Simulation summary

* Q³ α-cristobalite SiO2(101) surface (4.9 SiOH nm⁻²), gain peak (mostly the O-H stretch of hydrogen-bonded OH bonded to Si) in the infrared difference spectrum (after less before, reacting groups only, field normal to the surface, 20 cm-1 line width) of the step O-Ru(C5H5)* + HCOOH → O-Ru(O2CH)* + CpH (earlier: RuCp2 binds at O-H and loses Cp as CpH), simulation cell of 1.6 nm²: r2SCAN+rVV10 (remark: such values missed their lab check in r2SCAN+rVV10; the product may have lower forms) harmonic frequency ω 3470 cm^-1